## clean W(110), reaction Hf(NMe2)4 → C8H23HfN4* + H* (by C-H scission; Hf(NMe2)4 = tetrakis(dimethylamido)hafnium) at a full inhibitor layer of phenol (bound by phenol → C6H5O* + ½ H2; 2.7 per nm²), 1.48 nm² periodic slab, gas held at 10 Pa
transition-state theory on optB88-vdW//r2SCAN+rVV10 results
remark: not checked against measurements; a product has no bond to the surface, and might desorb; with estimated vibrations
decadic logarithm of the reverse reaction rate constant, k in s⁻¹, at 250 °C: 11.1

## clean TiN (100) facet, reaction RuO4 → RuO3* + O* at a full inhibitor layer of methanethiol (bound by MeSH → CH3S* + ½ H2; 6.2 per nm²), 1.78 nm² periodic slab, gas held at 10 Pa
transition-state theory on optB88-vdW//r2SCAN+rVV10 results
remark: not checked against measurements; from a constrained structure, not a true saddle; includes a rearrangement of the surface; with estimated vibrations
decadic logarithm of the reverse reaction rate constant, k in s⁻¹, at 250 °C: 12.4

## amorphous Al₂O₃ with 7.2×10¹⁴ OH/cm², reaction O-H* + GaCl3 → O-GaCl2* + HCl, 1.11 nm² periodic slab, gas held at 10 Pa
transition-state theory on rev-vdW-DF2//r2SCAN+rVV10 results
remark: this method missed its lab check on sticking probabilities; one patch of a glass that a learned potential made; other bonds change too; the saddle covers only part of the step; the slab has a lower form
decadic logarithm of the reverse reaction rate constant, k in s⁻¹, at 250 °C: 9.3
log10 of the reactive sticking coefficient at 250 °C: -0.2

## clean Mo(110), reaction C2H5O* → C2H5* + O* at a full inhibitor layer of ethanol (bound by EtOH → C2H5O* + ½ H2; 5.9 per nm²), A = 1.54 nm² per cell
transition-state theory on rev-vdW-DF2//r2SCAN+rVV10 results
remark: r2SCAN+rVV10 missed its lab check on layers' densities and losses; the products may lie far above their lowest places; the reference surface relaxed to a lower form; the top and products are at different molecules of the layer; with estimated vibrations
decadic logarithm of the reverse reaction rate constant, k in s⁻¹, at 250 °C: -1.4

## clean a-HfO₂ surface, reaction [C6H5N]H* + Ru(EtCp)2 → [C6H5N]Ru(EtCp)* + EtCpH (Ru(EtCp)2 = bis(ethylcyclopentadienyl)ruthenium) at a full inhibitor layer of aniline (bound by aniline → C6H6N* + H*; 1.7 per nm²), 1.19 nm² periodic slab, gas held at 10 Pa
transition-state theory on r2SCAN+rVV10 results
remark: not checked against measurements; one patch of a glass that a learned potential made; with estimated vibrations
decadic logarithm of the reverse reaction rate constant, k in s⁻¹, at 250 °C: 4.7
−k_B d ln k_des/d(1/T) of the gaseous product at 250 °C: 0.64 eV
log10 of the desorption rate constant of the gaseous product in s⁻¹ at 250 °C: 11.5
log10 of the reactive sticking coefficient at 250 °C: -26.9

## clean Ru(0001), reaction C5H9O2* + H2 → tBuCOOH + H* at a full inhibitor layer of pivalic acid (bound by tBuCOOH → C5H9O2* + ½ H2; 3.8 per nm²), 1.57 nm² periodic slab, gas held at 10 Pa
transition-state theory on rev-vdW-DF2//r2SCAN+rVV10 results
remark: r2SCAN+rVV10 missed its lab check on layers' densities and losses
decadic logarithm of the reverse reaction rate constant, k in s⁻¹, at 250 °C: 9.8
−k_B d ln k_des/d(1/T) of the gaseous product at 250 °C: 0.78 eV
log10 of the desorption rate constant of the gaseous product in s⁻¹ at 250 °C: 11.4
log10 of the reactive sticking coefficient at 250 °C: -4.0

## dimerized Si(100)-(2×1) slab bearing one OH per dimer along one side of the row and one H per dimer along the other, reaction O-H* + MoCl5 → O-MoCl4* + HCl at a full inhibitor layer of (dimethylamino)trimethylsilane (bound by SiMe3(NMe2) + H* → SiC3H9* + C2H7N; 3.4 per nm²), less one molecule per cell,, 1.18 nm² periodic slab, gas held at 10 Pa
transition-state theory on rev-vdW-DF2//r2SCAN+rVV10 results
remark: not checked against measurements; its electronic state is in doubt; with estimated vibrations
decadic logarithm of the reverse reaction rate constant, k in s⁻¹, at 400 °C: 3.0
log10 of the reactive sticking coefficient at 400 °C: -8.3

## bare NiAl(110), reaction C4H9S* → C4H9* + S* at a full inhibitor layer of butanethiol (bound by BuSH → C4H9S* + ½ H2; 6.5 per nm²), 0.92 nm² cell
transition-state theory on r2SCAN+rVV10 results
remark: this method missed its lab check on layers' densities and losses; the products may lie far above their lowest places; with estimated vibrations
decadic logarithm of the reverse reaction rate constant, k in s⁻¹, at 250 °C: 9.6

## clean Cu(111), reaction HfCp(OMe)3 → Hf(OMe)3* + C5H5* (HfCp(OMe)3 = (cyclopentadienyl)trimethoxohafnium), 0.88 nm² periodic slab, gas held at 10 Pa
transition-state theory on rev-vdW-DF2//r2SCAN+rVV10 results
remark: this method missed its lab check on sticking probabilities; crowded by its periodic images
decadic logarithm of the reverse reaction rate constant, k in s⁻¹, at 250 °C: -0.8

## clean Pt(111), reaction MoO2Cl2 → MoO2Cl* + Cl* at a full inhibitor layer of pyridine (bound by pyridine → C5H4N* + ½ H2; 4.2 per nm²), 1.67 nm² periodic slab, gas held at 10 Pa
transition-state theory on optB88-vdW//r2SCAN+rVV10 results
remark: not checked against measurements; from a constrained structure, not a true saddle; the inhibitors move aside, over an unknown barrier; the top may be a constrained point on the way into the layer; with estimated vibrations
decadic logarithm of the reverse reaction rate constant, k in s⁻¹, at 400 °C: 9.7

## hydroxylated m-ZrO₂(1̄11) surface (4.5 bridging OH/nm²), reaction [C2H3O2]* + HfCl4 → Cl* + [C2H3O2]HfCl3* at a full inhibitor layer of acetic acid (bound by AcOH + OH* → C2H3O2* + H2O; 4.5 per nm²), less one molecule per cell,, 1.33 nm² periodic slab, gas held at 10 Pa
transition-state theory on rev-vdW-DF2//r2SCAN+rVV10 results
remark: not checked against measurements; a higher saddle may lie on the way; an unconfirmed saddle; in the adsorbed product the ligand only bridges to the surface; with estimated vibrations
decadic logarithm of the reverse reaction rate constant, k in s⁻¹, at 250 °C: 7.7

## θ-TaN(0001) with a complete NH layer occupying the sites of the next N layer, reaction N-H* + MoF6 → N-MoF5* + HF, 0.89 nm² periodic slab, gas held at 10 Pa
transition-state theory on rev-vdW-DF2//r2SCAN+rVV10 results
remark: this method missed its lab check on sticking probabilities; its electronic state is in doubt
decadic logarithm of the reverse reaction rate constant, k in s⁻¹, at 250 °C: 1.2
log10 of the reactive sticking coefficient at 250 °C: -6.9